Simulation summary

Q: What does transition-state theory on r2SCAN+rVV10 (no better than guessing on published processes) give for the initial uptake of HfCl4 after the inhibitor butylphosphonic acid (100 Pa; a layer with a one-molecule gap in each cell wherever it stays) on clean C54-TiSi2(001) relative to a-SiO2 with a surface coverage of 4.1 OH nm⁻² (precursor gas at 10 Pa) (remark: this method missed its lab check on sticking probabilities; first steps on ideal surfaces, not a film's selectivity; one patch of a glass that a learned potential made; the slab has a lower form; this approach missed its lab check on selectivity; uptake on SiO2 may be too high; uptake on TiSi2(001) is rough)?
A: The log10(rate on TiSi2(001) / rate on SiO2) at 150 °C is 0.0.